Task: estimate the DFT (PBEsol) result for K2HfHF5 [Amm2, orthorhombic] (remark: doubtful: the cell and its end members may not have kept one structure).
Answer: energy of mixing from K2HfH6 and K2HfF6 in the P-62m structure 6.976 meV/atom